Compound & Symmetry & System & Method & Average distance between the defect H atom and 2 neighboring Hf atoms [Å] \\
\hline
hafnium oxide & Pca2₁ & H interstitial complexed with an O vacancy defect (Hᵢ–v_O), C1-symmetric defect at the 4-fold O site, q = -1 & RPBE at r2SCAN's lattice & 1.945 \\